According to r2SCAN ΔSCF on r2SCAN+rVV10 geometries, a surface Zr atom (bonded to 7 O, and to F of the adsorbate; 1.4 Å below the adsorbate-free surface's top heavy atom) beside reacted hexafluorobutadiene (split into C4F4 (on O and Zr) and 2 × F (on Zr)) on clean monoclinic ZrO2(-111) surface (coverage 0.75 per nm²) (remark: its lab check passed, but had no case like this; other products may be lower; less sure for a transition metal in a compound) has a Zr 3d5/2 core-level shift with respect to the substrate line of -0.14 eV, an initial-state part of BE(Zr 3d5/2) − BE(substrate Zr 3d5/2) of -0.23 eV and a Zr 3d5/2 core-level shift from the substrate line (final-state part only) of 0.09 eV.